DFT results

We ran harmonic transition-state theory on rev-vdW-DF2 on the decomposition of surface-bound N₂H₄ to surface-bound NH₂NH and H on Mo(110) with 12.5 coadsorbed NH per nm² (periodic surface cell of 1.12 square nanometres) (remark: this method missed its lab check on clean surfaces' barriers; the barrier may be too high, as the path starts above the reactants' lowest state; any barrier to entering the layer is left out) and found that its log10 of the reaction probability per collision from the gas (300 °C, if the layer doesn't block it) is -5.7.